Calculated properties

monoclinic InSc2GaAl2N6 [#8] | HSEsol (remark: doubtful: it includes the strain energy of another functional's geometry) | energy of mixing from InGa3Al2N6 and InSc3Al2N6 in the Cm structure 25.34 meV/atom